Q: What does r2SCAN give for a Zn atom (bonded to 4 O at 1.93 to 1.96 Å) in amorphous Ga-Zn oxide (Ga:Zn = 1:2) (defect-free, quenched sample 7) (remark: such values missed their lab check; a learned potential made the glass)?
A: The zinc-67 quadrupolar coupling C_Q is 8.5 MHz and the η (EFG) is 0.21.